First-principles data

amorphous Al2O3 with 7.2 OH per nm², inhibitor layer of (dimethylamino)trimethylsilane (bound by SiMe3(NMe2) + H* → SiC3H9* + C2H7N), 1.11 nm² cell | r²SCAN+rVV10 (remark: this method missed its lab check on layers' densities and losses; one patch of a glass that a learned potential made; the slab has a lower form) | differential reaction energy per molecule between coverages of 0 and 0.9 nm⁻²: -1.11 eV | differential reaction energy per molecule between coverages of 0.9 and 1.8 nm⁻²: -1.12 eV | differential reaction energy per molecule between coverages of 1.8 and 2.7 nm⁻²: -0.96 eV | differential reaction energy per molecule between coverages of 2.7 and 3.6 nm⁻²: -0.32 eV
bare ruthenium(0001), inhibitor layer of diethyl sulfide (bound by Et2S → C2H5S* + C2H5*), 1.57 nm² cell | optB88-vdW//r²SCAN+rVV10 (remark: r2SCAN+rVV10 missed its lab check on layers' densities and losses; this form may be reached only by further steps) | differential reaction energy per molecule between coverages of 0 and 0.6 nm⁻²: -2.78 eV | differential reaction energy per molecule between coverages of 0.6 and 1.3 nm⁻²: -2.52 eV | differential reaction energy per molecule between coverages of 1.3 and 1.9 nm⁻²: -2.48 eV | differential reaction energy per molecule between coverages of 1.9 and 2.5 nm⁻²: -2.15 eV | differential reaction energy per molecule between coverages of 2.5 and 3.2 nm⁻²: -1.32 eV